Task: estimate the PBEsol on HSE06 geometries result for a fluorine interstitial neighboring a manganese dopant on a gallium site in gallium nitride (charge +2, spin 1/2, about Cs symmetry, nucleus: Ga with 4 N at 1.92 to 2.01 Å, 3.04 Å from the atom with the most spin, mean of 2 alike) (remark: may be spin-contaminated).
Answer: nuclear quadrupole coupling constant (NQCC) of gallium-69 23.5 MHz and net spin within the atom's Voronoi cell 0.006 electrons